Calculated properties

With DFT-r2SCAN, we obtain for SrPdSn (P21/c) a D(EF) of 0.25 per eV per atom. With r²SCAN+U, we obtain for Ti2Mn2BaO7 (Imm2) a distance to the convex hull of 47 meV atom⁻¹ and a ρ_calc of 4.70 g/cm^3. With DFT-r2SCAN, we obtain for RuCuZnAl (Pmmm) an aluminum electric field gradient (Vzz) of 2.38 ×10²¹ V/m², a quadrupole asymmetry parameter for aluminum of 0.75, an Al quadrupolar coupling magnitude of 8.44 MHz and a highest pure quadrupole resonance frequency of aluminum of 2.33 MHz. Calculations on CaIrO3-type Al2O3 (Cmcm) with DFT-r2SCAN yield a mean Al Bader volume of 3.2 Å^3 and a mean O Bader volume of 11.5 Å^3. Calculations on NaLiTiN2 (C2/m) with r²SCAN shifted to the HSE06 gap yield a refractive index n at 4° from [100] (λ = 589 nm) of 2.24, a principal refractive index at 589 nm (axis nearly normal to the ab plane) of 2.42 and a refractive index for 589 nm light polarised parallel to the b-axis of 2.51. With DFT-r2SCAN, we obtain for AlAuPd4 (Cmmm) an aluminum electric field gradient (Vzz) of -0.89 ×10²¹ V/m², a quadrupole asymmetry parameter for aluminum of 0.08, an Al quadrupolar coupling magnitude of 3.16 MHz and a highest pure quadrupole resonance frequency of aluminum of 0.948 MHz. Calculations on Rb2AgF4 (I4/mmm) with DFT-r2SCAN yield a V/N of 19.0 Å3/atom. With r²SCAN+rVV10, we obtain for ZnTh2BaP4 (Cmcm) a nearest-neighbour Zn–P distance of 2.38 Å, a nearest-neighbour Th–P distance of 2.85 Å and a nearest-neighbour Ba–P distance of 3.23 Å. Calculations on BiIn3La12 (P4/mmm) with DFT-r2SCAN yield a La 5d orbital occupancy per atom of 2.3, a normalized first moment of the occupied La 5d projected density of states about EF of -1.09 eV, a La 4f orbital occupancy per atom of 0.1, a normalized first moment of the occupied La 4f projected density of states about EF of -0.76 eV, an In 5s orbital occupancy per atom of 1.2 and a normalized first moment of the occupied In 5s projected density of states about EF of -5.15 eV. With DFT-r2SCAN, we obtain for SrRhAgGe (P4/nmm) a Ge 4p orbital occupancy per atom of 3.1 and a normalized first moment of the occupied Ge 4p projected density of states about EF of -3.16 eV. Calculations on Ti2Se (C2/m) with DFT-r2SCAN yield a compression modulus of 82 GPa. Calculations on NpO(AsO4) (C2/c) with DFT-r2SCAN yield a mean Np Bader volume of 15.5 Å^3, a mean As Bader volume of 7.9 Å^3 and a mean O Bader volume of 17.7 Å^3.